Computed values

r2SCAN predicts that Sc4MgIr5 in #123 has a first (lowest) plasmon energy of 12.10 eV.
r2SCAN with HSE06 band edges predicts that a Mo(V) center in apatite-type Ba5V3O12F (in the growth limit that most favours this defect) has a ΔEf(q = +1) with the Fermi energy at the VBM of -3.80 eV, a ΔEf(q = 0) with the Fermi energy at the VBM of 0.55 eV and a ΔEf(q = -1) with the Fermi energy at the VBM of 5.83 eV.